Simulation summary

NiIn2 (Fm-3m) (-1% biaxial strain in the (001) plane) was studied in WC (remark: without LO-TO splitting), where its ω_max(Γ) equals 178 cm^-1. Within PBEsol, ZnHg2Be3Te6 (No. 156) is found to have a ΔHf of -0.2 eV atom⁻¹. Sn5S4Te (R-3m) was studied in LDA, where its computed energy band gap equals 0.0 eV. Within LDA, AlWNbTi (No. 99) (pressurized to 5 GPa) is found to have an average volume per atom of 15 A^3/atom. SnCuSc (No. 186) was studied in PBEsol, where its DOS near EF (about ±0.2 eV) equals 0.201 states/eV per atom. Au2Ca2AsSb (No. 156) was studied in PBEsol, where its wavenumber of the lowest-lying optical phonon at the Brillouin zone centre (negative if imaginary) equals 53.30 cm^-1. BiAl2SbO8 (No. 71) was studied in r²SCAN, where its effective mass of electrons equals 0.24 mₑ. Within PET-OMat-S (machine-learned potential), In2PdNi (P4/mmm) (+4.5% shear strain between [001] and [100]) (remark: without LO-TO splitting) is found to have an ω_max(Γ) of 188 cm^-1. Cd2HgSe3 (Cc) was studied in PBEsol (remark: without LO-TO splitting), where its ω_max(Γ) equals 189 cm^-1. AlZn2Cd3 (No. 65) was studied in PET-OMAD-S (machine-learned potential), where its wavenumber of the lowest-lying optical phonon at the Brillouin zone centre (negative if imaginary) equals -28.24 cm^-1. Within HSE06, RuNbAs (No. 216) is found to have a computed lowest direct band-gap energy E_dir of 2.547 eV, a hole eff. mass (directional harmonic avg.) of 0.563 mₑ, a G_VRH of 81.89 GPa, a Young's modulus (Voigt–Reuss–Hill average) of 217.6 GPa, a C11 of 301.0 GPa and a C12 of 166.9 GPa. MgCaSr2O4 (No. 65) was studied in HSE06+BSE, where its index of refraction n at a wavelength of 589 nm accounting for electron-hole attraction equals 2.057.